Compound, Space group, Functional, Result
HfV2Ga4, I4/mmm, PBEsol+DMFT, maximum dynamically screened moment of a d shell in the paramagnetic state 0.224 Bohr magnetons; maximum instantaneous local moment of a d shell 1.897 Bohr magnetons; m*/m_band 1.240
Tl3InP2Bi2, C2, r²SCAN, volume per atom 33.2 Å^3/atom